Computed values

Calculations on zinc-blende HgSe [F-43m] (-2% biaxial strain in the (111) plane) with SCAN yield a total energy per atom referenced to zero strain of 6.123 meV atom⁻¹ and a ⟨σ_∥⟩ (tension positive) of -1.669 GPa.
Calculations on orthorhombic Sr2PtO4 (strontium platinum oxide) [Cmmm] with MACE-MPA-0 (machine-learned potential) (remark: without LO-TO splitting) yield a highest phonon wavenumber at q = 0 (without LO–TO splitting) of 495 1/cm.
With r2SCAN meta-GGA, we obtain for triclinic AuInTe2 (gold indium telluride) [P1] (under biaxial strain of +1.6% in the (001) plane, other dimensions fixed) (remark: doubtful) an orientationally averaged electronic relative permittivity ε_r,∞ of 9.411 and a directionally averaged long-wavelength refractive index of 3.068. When AuInTe2 (chalcopyrite, I-42d) is measured, the refractive index is 3.3 (film, at 650 nm).
Calculations on tetragonal Sr-Hf-Pt compound SrHf2Pt2 [I4/mmm] with DFT (PBEsol) yield an elastic constant C33 of 142.6 GPa, an elastic constant C44 of 36.83 GPa, a direction-averaged ω_p of 3.456 eV, an ω_p (basal plane) of 3.709 eV, a Drude plasma energy ħω_p along the c axis of 2.881 eV and a ρ_0λ averaged over transport directions of 19.02 10⁻¹⁶ Ω m².
With HSE06 hybrid DFT, we obtain for MgAuZn [Pm] a formation energy from the elements of -0.32 eV atom⁻¹.
Calculations on hexagonal Ca-Pd compound Ca5Pd [P-62m] with HSE06 hybrid DFT yield a frequency of the lowest Γ-point optical mode (negative values denote imaginary frequencies) of -47.12 1/cm.
Calculations on monoclinic ZrSn2S2Se4 [C2/m] with optB86b-vdW (remark: doubtful: the gap is so narrow that the bands may be inverted) yield a hole effective mass (harmonic mean over directions) of 0.354 m_e.
With HSE06 hybrid DFT, we obtain for orthorhombic Mo-Pd-Ir compound Mo2Pd5Ir [Amm2] ([100]–[001] shear strain: +3.38%) a density of electronic states g(E) within roughly 0.2 eV on either side of the Fermi level of 0.486 states/eV per atom, a total energy per atom referenced to zero strain of 4.235 meV atom⁻¹ and a shear stress σ_s of 2.752 GPa.
With DFT (PBEsol), we obtain for rhombohedral In3Ga2P2As3 [R3m] a formation energy from the elements of -0.22 eV atom⁻¹.
With MS0, we obtain for tetragonal BaNi2Pb2O7 (barium nickel lead oxide) [I4/mmm] (constrained to the BaNi2Sn2O7 lattice) a net magnetic moment μ of 0.33 μ_B/atom.
With WC, we obtain for orthorhombic SrCaCdAsP [Cmc21] (remark: doubtful: it includes the strain energy of another functional's geometry) a formation energy from the elements of -0.98 eV atom⁻¹.
With HSE06 hybrid DFT, we obtain for tetragonal AlBP2 [P-4m2] (+0.5% isotropic strain within the (001) plane) a calculated E_g^dir of 1.571 eV.
Calculations on monoclinic Ag2ZnGeS3Te [Cm] with r2SCAN meta-GGA (remark: doubtful) yield a hole effective mass (harmonic mean over directions) of 0.757 m_e.
Calculations on Nb2VCu [Ama2] with DFT (PBEsol) yield a volume per atom of 15.0 A^3/atom.
With DFT-LDA, we obtain for CoNi2Ga3 [P4/mmm] (remark: doubtful: it includes the strain energy of another functional's geometry) a formation energy from the elements of -0.41 eV atom⁻¹.
Calculations on VSn [I4/mmm] with HSE03 yield a volume per atom of 18.8 A^3/atom.
Calculations on monoclinic Y2NBr3 [C2/m] with HSE06 hybrid DFT yield a formation energy from the elements of -2.09 eV atom⁻¹.
With PET-OMat-S (machine-learned potential), we obtain for monoclinic Zr-Ti-V-Mo compound ZrTiV4Mo6 [C2/m] a formation energy from the elements of -0.02 eV atom⁻¹.
Calculations on tetragonal Ba-Mg-Bi compound BaMg2Bi2 [I4/mmm] with r2SCAN meta-GGA yield a calculated energy gap of 0.53 eV.
Calculations on TiV2Si6 [C222] with PET-MAD-S 1.6 (machine-learned potential) yield a modulus of rigidity (Hill average) of 145.4 GPa, an E_VRH of 335.1 GPa, a ν_VRH of 0.152, a longitudinal sound velocity v_l (polycrystalline) of 8.801 km/s, a transverse elastic wave velocity in the polycrystal of 5.637 km/s and an elastic-constant Debye temperature T_D of 787.5 K.
Calculations on SrPd2In [P63/mmc] (+1% uniaxial strain along [11-20]) with DFT (PBEsol) (remark: without LO-TO splitting) yield a highest phonon wavenumber at q = 0 (without LO–TO splitting) of 190 1/cm.
With r2SCAN-L, we obtain for MgTi2C [P63/mmc] a density of electronic states g(E) within roughly 0.2 eV on either side of the Fermi level of 0.742 states/eV per atom.
With HSE06 hybrid DFT, we obtain for tetragonal Ru-Co-Ag compound Ru2Co3Ag [P4/mmm] (remark: doubtful: it relaxed to a cell whose proportions differ from the given one's by over 8%) a bulk modulus B_0 of 151 GPa.
Calculations on orthorhombic In5GaP4Sb2 [C222] (under uniaxial strain of -0.5% in the [010] direction) with DFT (PBEsol) yield a total energy per atom referenced to zero strain of 0.106 meV atom⁻¹ and a uniaxial stress (tension positive) of -0.234 GPa.
Calculations on B1 PbSe (+1.2% isotropic strain within the (110) plane) with HSE06 hybrid DFT yield a calculated energy gap of 0.74 eV. When unstrained PbSe (halite, Fm-3m) is measured, the band gap is 0.27 eV.
With HSE06 hybrid DFT, we obtain for cubic Ti-Ir-Ag-Cu compound TiIrAgCu [F-43m] a volume per atom of 14.6 A^3/atom.
Calculations on chalcopyrite CuInSe2 [I-42d] (+1.6% isotropic strain within the (110) plane) with r2SCAN meta-GGA yield a frequency of the lowest Γ-point optical mode (negative values denote imaginary frequencies) of 59.10 1/cm.
Calculations on triclinic Mg5CdS2Se4 [P1] with MACE-MPA-0 (machine-learned potential) yield a volume per atom of 26.3 A^3/atom.
Calculations on NbS2 [R-3m] with HSE06+D3(BJ) yield a volume per atom of 18.4 A^3/atom.
With r2SCAN meta-GGA, we obtain for NiC2N2SeS [Cm] a largest atomic spin magnetic moment of 1.465 Bohr magnetons.
Calculations on LuOs2Al2B [P4/mmm] with r2SCAN meta-GGA yield a frequency of the lowest Γ-point optical mode (negative values denote imaginary frequencies) of 20.62 1/cm.
Calculations on monoclinic Fe-Pt-Ni compound FePtNi4 [P2/m] with r2SCAN meta-GGA yield a volume per atom of 11.7 A^3/atom.